r²SCAN gives the (001) Mg2Zr2Zn surface (I4/mmm, #139) (10.3 Å slab) a work function of 2.91 eV.

HSE gives the (110) Y2RuNi surface (Fm-3m, #225) (7.1 Å slab) a work function of 3.60 eV.

r²SCAN gives the (0001) surface of ScPd3Au3 (R-3) (9.3 Å film) a work function of 4.80 eV.

SG4 predicts that the (100) ScRhAu2 surface (I-4m2, #119) (6.1 Å slab) has a work function of 4.12 eV.

DFT-LDA predicts that the (100) WPt4Cu3 surface (I4/mmm, #139) (9.7 Å slab) has a work function of 5.20 eV.

r²SCAN gives the (100) surface of BaIr2In5 (Immm) (10.9 Å film) a work function of 3.84 eV.

r2SCAN+rVV10 predicts that the (10-11) Ti3Nb2Al2 surface (R-3m, #166) (7.6 Å slab) has a work function of 3.67 eV.

GGA-PBEsol gives the (001) Pt4Sn surface (Imma, #74) (22.0 Å slab) a work function of 4.98 eV.